Computed values

[r²SCAN] a C vacancy near the interface of SiO2 on 4H-SiC(11-20), 5.3 Å into the 4H-SiC from interface 1, at a site bonded to 4 Si (remark: one site in one model; a metastable level in HSE06; the same calculation in HSE06 missed its lab check): transition level above valence band of 4H-SiC (0/-1) = 2.35 eV, transition level above valence band of 4H-SiC (-1/-2) = 2.42 eV